First-principles data

With HSE06 hybrid DFT, we obtain for Tl3Sc2USe6 in C2/m a calculated least direct gap of 1.34 eV.
With HSE06 hybrid DFT, we obtain for K2NaAgF4 in P2/m a calculated least direct gap of 4.64 eV and a calculated band gap with spin-orbit coupling of 4.47 eV.
With r²SCAN+rVV10, we obtain for Cs3BrCl2 in P-3m1 a calculated least direct gap of 5.07 eV.
Calculations on Ca7Ge2NbN9 in P2_1/m with HSE06 hybrid DFT yield a calculated least direct gap of 3.39 eV and a calculated band gap with spin-orbit coupling of 3.38 eV.
Calculations on Li2SrGeO2S2 in C2 with HSE06 hybrid DFT yield a calculated least direct gap of 4.73 eV and a calculated band gap with spin-orbit coupling of 4.72 eV.
Calculations on Cs3ScO3 in P2_1/c with r²SCAN+rVV10 yield a calculated least direct gap of 3.43 eV.
With HSE06 hybrid DFT, we obtain for LiTlMoCl6 in C2 a calculated least direct gap of 1.28 eV.
Calculations on Na2CaGe6O14 in C2 with HSE06 hybrid DFT yield a calculated least direct gap of 4.99 eV and a calculated band gap with spin-orbit coupling of 4.77 eV.